DFT results

Calculations on Hf3S5Te [P3m1] (+4.5% shear strain between [11-20] and [0001]) with r2SCAN+D3(BJ) yield an average nearest-neighbor distance of 2.569 Å, a minimum distance from Hf to its nearest neighbors of 2.504 Å and a longest Hf bond length in the first coordination shell of 2.551 Å.
With HSE12, we obtain for orthorhombic copper zinc silicon selenide a strong-absorption onset (α = 10 μm⁻¹) of 3.512 eV, a spectral reflectance at 589 nm of 22.46 %, a refractive index at 589 nm of 2.802, an Im(ñ) at 589 nm of 0.003, a refractive index at 193 nm of 2.667 and an Im(ñ) at 193 nm of 1.515.
With r2SCAN+D3(BJ), we obtain for NbPt2S4Se2 [C2/m] (at 4.5 GPa) a lattice parameter a of 17.91 Å, a unit-cell edge length b of 3.529 Å, a cell parameter along the c axis of 5.300 Å, a crystal density of 7.627 g/cm^3, an average nearest-neighbor distance of 2.416 Å and a minimum distance from Pt to its nearest neighbors of 2.361 Å.
With PET-OMat-S (machine-learned potential), we obtain for TiIr7 [#225] a formation energy from the elements of -0.37 eV atom⁻¹.